HSE06 ΔSCF on r2SCAN geometries gives an O atom (neighbours Ga at 1.85 Å (which has 5 O), Zn at 1.99 Å (3 O), In at 2.10 Å (6 O); 2.76 Å from the defect) at an O vacancy holding one H (charge +1; as H on metal; the missing O was bonded to 2 In and 2 Zn; nearest metals Zn at 1.8 Å, Zn at 1.8 Å, In at 2.6 Å, In at 2.7 Å and Ga at 2.8 Å) in amorphous phase of InGaZnO4 (270 K/ps quench) (remark: not checked against measurements; a learned potential made the glass; without the cell's charged background, about 0.2 eV higher per unit of positive charge) a XPS chemical shift ΔEb of the O 1s level relative to its mean in the defect-free film of -0.08 eV.